Cu2ZnGeTe4 (I-4), Pt substituting for Cu (site 2 of 2), 1 in 8 / MS0 (remark: doubtful: it includes the strain energy of another functional's geometry) / substitution energy E_sub: 0.28 eV
Cu3Zn (I4/mmm), Au(Cu) defect (site 2 of 2), 1 out of 24 / r²SCAN+rVV10 / substitution energy E_sub: -0.07 eV
ordered Hf0.6Zr0.4S0.2Se1.8 (P3m1), Sb(Se) defect (site 1 of 9), 1 out of 36 / r2SCAN meta-GGA (remark: doubtful: it includes the strain energy of another functional's geometry) / substitution energy E_sub: 2.71 eV
SrCaMnSe3 (Cmcm), I(Se) defect (6-fold site), 1 out of 18 / PET-OMat-S (machine-learned potential) (remark: not the ground state) / substitution energy E_sub: 1.30 eV
SiC2N4 (Pn-3m), Be(C) defect, 1 out of 16 / HSE06 hybrid DFT / substitution energy E_sub: 3.17 eV
gallium arsenide, P(Ga) defect, 1 out of 16 / HSE06 hybrid DFT (remark: doubtful: it includes the strain energy of another functional's geometry) / substitution energy E_sub: 3.04 eV
V2CdCl6 (C2/m), Cr(V) defect, 1 out of 6 / rVV10 (remark: not the ground state) / substitution energy E_sub: 0.90 eV
Pd12In3Sn (P4/mmm), Ga(In) defect (site 1 of 2), 1 out of 6 / DFT (PBEsol) / substitution energy E_sub: -0.02 eV
Ba3LaTi4O12 (P4/mmm), Cs(Ba) defect (site 2 of 3), 1 out of 6 / r2SCAN meta-GGA / substitution energy E_sub: 3.59 eV
Sr6PtNi (P-31c), Ir(Pt) defect, 1 out of 4 / r2SCAN meta-GGA / substitution energy E_sub: 1.58 eV
cubic antiperovskite Ca3GeO, H(O) defect, 1 out of 7 / DFT-LDA (remark: doubtful: it includes the strain energy of another functional's geometry) / substitution energy E_sub: 6.74 eV
WMo2S5Te (P3m1), As(Te) defect, 1 out of 7 / r²SCAN+rVV10 / substitution energy E_sub: 0.14 eV
Pb6S4SeTe (Cm), Br(S) defect (site 4 of 4), 1 out of 12 / mBEEF (remark: doubtful: it includes the strain energy of another functional's geometry) / substitution energy E_sub: 0.03 eV
ScIn2CrO6 (R3), Ga(In) defect (site 2 of 2), 1 out of 8 / r²SCAN+rVV10 (remark: doubtful: it includes the strain energy of another functional's geometry) / substitution energy E_sub: -0.23 eV
Hf2PdSi2 (Immm), Al substituting for Si, 1 in 16 / r2SCAN meta-GGA / substitution energy E_sub: 0.88 eV
Mg2In9Bi (P4/mmm), Cd substituting for Mg, 1 in 4 / vdW-DF2 (remark: doubtful: it includes the strain energy of another functional's geometry) / substitution energy E_sub: -0.04 eV
MgYGe (I4/mmm), Al(Ge) defect, 1 out of 10 / r²SCAN+SOC (remark: doubtful: it includes the strain energy of another functional's geometry) / substitution energy E_sub: 1.60 eV
Zn3In2Se6 (R3), Pb substituting for In (site 2 of 2), 1 in 6 / r2SCAN meta-GGA / substitution energy E_sub: 1.51 eV
Mg6CdZnS8 (P4/mmm), As substituting for S (next to 6 Mg), 1 in 16 / vdW-DF2 (remark: doubtful: it includes the strain energy of another functional's geometry) / substitution energy E_sub: 3.42 eV
MgPt2 (I41/amd), Pb substituting for Mg, 1 in 8 / r2SCAN meta-GGA (remark: doubtful) / substitution energy E_sub: 1.91 eV
Ca3N (P63/mcm), C substituting for N, 1 in 6 / MACE-MPA-0 (machine-learned potential) / substitution energy E_sub: 3.24 eV
Ba4PtO6 (R-3c), Fe(Pt) defect, 1 out of 4 / r2SCAN meta-GGA / substitution energy E_sub: -1.10 eV
Zr3AlC2 MAX phase, Mo(Al) defect, 1 out of 6 / HSE06 hybrid DFT (remark: doubtful: it includes the strain energy of another functional's geometry) / substitution energy E_sub: 2.56 eV
V3Ga2N (P4132), F(N) defect, 1 out of 4 / r²SCAN+SOC / substitution energy E_sub: 0.95 eV
cubic lanthanum oxide, W(La) defect (site 1 of 2), 1 out of 16 / AM05 (remark: doubtful: it includes the strain energy of another functional's geometry) / substitution energy E_sub: 7.27 eV
Sr3Zn2Sn2 (C2/m), Y(Sr) defect (12-fold site), 1 out of 15 / PET-MAD-S 1.6 (machine-learned potential) / substitution energy E_sub: 0.11 eV
TaNO (C2/m), Bi substituting for Ta (next to 4 N and 2 O), 1 in 16 / HSE06 hybrid DFT / substitution energy E_sub: 7.79 eV
PtCoO2 (R-3m), Sn substituting for Co, 1 in 7 / DFT (PBEsol) / substitution energy E_sub: 0.88 eV
PdCuZnAl (P4mm), In substituting for Zn, 1 in 8 / HSE06 hybrid DFT (remark: doubtful) / substitution energy E_sub: 0.27 eV
famatinite (Cu3SbS4), Hf(Sb) defect, 1 out of 4 / HSE06 hybrid DFT (remark: doubtful: it includes the strain energy of another functional's geometry) / substitution energy E_sub: -3.39 eV
CsCuZrSe3 (Cmcm), Sb(Se) defect (6-fold site), 1 out of 18 / PET-OMat-S (machine-learned potential) / substitution energy E_sub: 2.36 eV
LaBS3 (C2/m), Si substituting for B, 1 in 8 / r²SCAN+D4+SOC / substitution energy E_sub: 0.90 eV